Computed values

crystal  symmetry  theory  angle of spin canting [degrees]  net canted moment per magnetic ion [μ_B]
sodium osmium oxide (NaOsO₃)  #62  r²SCAN with spin-orbit coupling  1.87  0.064
FeOsO4  Pnc2  r²SCAN+U with spin-orbit coupling  6.00  0.054
bismuth chromite (BiCrO₃)  #62  r²SCAN with spin-orbit coupling  1.19  0.049
strontium technetium oxide (SrTcO₃)  #62  r²SCAN with spin-orbit coupling  0.94  0.040